Crystal & Space group & System & Functional & Remark & Result \\
\hline
tetragonal intermetallic HfPtPdAu & I-4m2, #119 & - & PET-OMAD-S (machine-learned potential) & without LO-TO splitting & highest zone-center phonon 163 cm⁻¹ \\
tetragonal intermetallic Ti2NiAu & P4mm, #99 & ε_biax = +2.4% in the (100) plane & HSEsol & - & volume 14.9 Å³ per atom \\
monoclinic InGaAl2P2Sb2 & P2, #3 & biaxially strained by +2.4% in the (001) plane, cell otherwise fixed & r²SCAN & without LO-TO splitting & highest zone-center phonon 352 cm⁻¹ \\
orthorhombic aluminum niobate & Cmmm, #65 & biaxially strained by +2% in the (100) plane, cell otherwise fixed & HSE06 & - & mean distance to the nearest neighbour 1.966 Å; shortest distance from Al to its first shell of neighbours 1.946 Å; longest distance from Al to its first shell of neighbours 2.011 Å \\
C40 tantalum digermanide & - & - & PET-MAD-S 1.6 (machine-learned potential) & - & formation energy -0.19 eV per atom \\
orthorhombic Bi2SeO6 & Ccce, #68 & - & GW (G0W0 from HSE06) & - & calculated smallest direct gap 3.969 eV \\
tetragonal CuInSiS4 & I-4, #82 & ε_biax = +0.5% in the (001) plane & r²SCAN & - & strain normal to the (001) plane -0.628 % \\
NaRhTe2 & R-3m & - & PET-MAD-S 1.6 (machine-learned potential) & - & bulk modulus 44 GPa \\